orthorhombic LuIrSe₂S (space group Pnma, #62) by HSE06+D3 -> computed band gap 1.79 eV
Rb2Mn3S4 (space group Ibam), temperature: 300 by Boltzmann equation in the hybrid HSE06 -> average phonon linewidth-to-frequency ratio at 300 K from the Boltzmann transport equation with HSE06 2.60 %, κC/(κP + κC) at 300 K (phonon BTE, HSE06) 16.00 %
alpha-TiO (space group C2/m), (20-1) surface by PBEsol -> surface energy 1.36 J m-2
In2GaGeS3 (space group P-3m1) by HSE06+D3 -> cell volume per atom 23.6 Å³ per atom